* LaScTeO6 (P-31c), (10-10) surface, ending in Sc (out of ScTe) over 2 O, 2 O, Te (out of ScTe) and 2 O: r2SCAN meta-GGA occupied surface-state level above the bulk VBM 0.37 eV, E<sub>CBM</sub> − E<sub>SS</sub> (lowest unoccupied surface state) 0.29 eV, direction-averaged surface stress (tensile positive) 0.4 N/m